First-principles data

## Ca2Ni3Si4Zn (P-4m2, no. 115)
r2SCAN results
Zn NQCC (absolute value): 1.82 MHz
position of the highest-frequency peak in the zinc NQR spectrum: 0.546 MHz

## AlCoLa (Pbcm, no. 57)
r2SCAN results
Co NQCC (absolute value): 32.0 MHz
position of the highest-frequency peak in the cobalt NQR spectrum: 6.80 MHz
electric field gradient Vzz at Al: -2.23 ×10²¹ V/m²
η of the EFG at Al: 0.17
Al NQCC (absolute value): 7.91 MHz
position of the highest-frequency peak in the aluminum NQR spectrum: 2.36 MHz

## Cu2GdLaO2S2 (P4mm, no. 99)
r2SCAN results
Gd NQCC (absolute value): 453 MHz
position of the highest-frequency peak in the gadolinium NQR spectrum: 227 MHz
electric field gradient Vzz at Cu: -0.93 ×10²¹ V/m²
η of the EFG at Cu: 0.04
Cu NQCC (absolute value): 4.93 MHz
position of the highest-frequency peak in the copper NQR spectrum: 2.47 MHz

## Cl6GaNaTh (P42nm, no. 102)
r²SCAN+rVV10 results
Ga NQCC (absolute value): 2.94 MHz
position of the highest-frequency peak in the gallium NQR spectrum: 1.55 MHz
electric field gradient Vzz at Th: -10.8 ×10²¹ V/m²
η of the EFG at Th: 0.98
Th NQCC (absolute value): 816 MHz
position of the highest-frequency peak in the thorium NQR spectrum: 216 MHz

## ErPdGa2 (Cmcm)
r2SCAN results
Ga NQCC (absolute value): 15.7 MHz
position of the highest-frequency peak in the gallium NQR spectrum: 7.92 MHz

## AlIn2Mg3 (Cmmm, no. 65)
r2SCAN results
Al NQCC (absolute value): 2.39 MHz
position of the highest-frequency peak in the aluminum NQR spectrum: 0.711 MHz

## BiNi2Zr2 (P4/mbm, no. 127)
r2SCAN results
Ni NQCC (absolute value): 11.9 MHz
position of the highest-frequency peak in the nickel NQR spectrum: 6.32 MHz
electric field gradient Vzz at Bi: -16.0 ×10²¹ V/m²
η of the EFG at Bi: 0.00
Bi NQCC (absolute value): 164 MHz
position of the highest-frequency peak in the bismuth NQR spectrum: 27.3 MHz

## calcium hexafluoroarsenate (P-4m2, no. 115)
r²SCAN+rVV10 results
As NQCC (absolute value): 14.5 MHz
position of the highest-frequency peak in the arsenic NQR spectrum: 7.67 MHz

## CoMg30O32V (P4/mmm, no. 123)
r²SCAN+U results
V NQCC (absolute value): 0.266 MHz
position of the highest-frequency peak in the vanadium NQR spectrum: 0.051 MHz

## CeNaO2 (I41/amd, no. 141)
r²SCAN+U results
O NQCC (absolute value): 1.12 MHz
position of the highest-frequency peak in the oxygen NQR spectrum: 0.309 MHz

## Cl6KMo (Cm, no. 8)
r²SCAN+U+rVV10 results
Mo NQCC (absolute value): 5.79 MHz
position of the highest-frequency peak in the molybdenum NQR spectrum: 1.74 MHz

## Cs11LiMn4O16 (I-42m)
r²SCAN+U results
Mn NQCC (absolute value): 3.74 MHz
position of the highest-frequency peak in the manganese NQR spectrum: 1.08 MHz

## Au2Cs2ORb4 (I4/mmm, no. 139)
r2SCAN results
Rb NQCC (absolute value): 20.3 MHz
position of the highest-frequency peak in the rubidium NQR spectrum: 10.2 MHz
electric field gradient Vzz at O: -0.43 ×10²¹ V/m²
η of the EFG at O: 0.00
O NQCC (absolute value): 0.267 MHz
position of the highest-frequency peak in the oxygen NQR spectrum: 0.080 MHz

## Al4CaPd (Cmcm, no. 63)
r2SCAN results
Pd NQCC (absolute value): 41.2 MHz
position of the highest-frequency peak in the palladium NQR spectrum: 12.0 MHz

## BLaNNi (P4/nmm, no. 129)
r2SCAN results
Ni NQCC (absolute value): 14.4 MHz
position of the highest-frequency peak in the nickel NQR spectrum: 7.19 MHz
electric field gradient Vzz at B: -1.49 ×10²¹ V/m²
η of the EFG at B: 0.00
B NQCC (absolute value): 1.46 MHz
position of the highest-frequency peak in the boron NQR spectrum: 0.730 MHz

## Ti10GeSb6 (P-31m)
r2SCAN results
Sb NQCC (absolute value): 131 MHz
position of the highest-frequency peak in the antimony NQR spectrum: 35.7 MHz